Computed values

Calculations on TiMo6Se8 (P-1) (start: HSE06) with GW (G0W0 from HSE06) yield a calculated VBM–CBM gap of 0.21 eV.
With DFT-r2SCAN, we obtain for Mn3RuSi (P212121) a total magnetic moment per atom of 0.00 μB per atom.
Calculations on YCoGe (Pnma) with DFT-r2SCAN yield a shear modulus of 66 GPa and a Young's modulus of 160 GPa.
With r²SCAN+rVV10, we obtain for GeSi2Te5 (P-1) a density of 4.71 g/cm^3, a decomposition energy (negative if stable) of 65 meV atom⁻¹ and a cohesive energy of 3.29 eV per atom.
Calculations on WSe5 (P1) with r²SCAN+rVV10 yield a volume of 24.1 A^3/atom.
With r²SCAN+rVV10, we obtain for Sb2TeSe2(0001) (R3m) a surface energy of 0.18 J m⁻².
With DFT-r2SCAN, we obtain for Sr3PtTe4 (Pmn2_1) a volume of 33.8 A^3/atom.
With DFT-r2SCAN, we obtain for LiMn2Pd3 (P2/m) a density of 8.38 g/cm^3, a decomposition energy (negative if stable) of 4 meV atom⁻¹, a cohesive energy of 3.89 eV per atom and a N(EF) of 0.26 per eV per atom.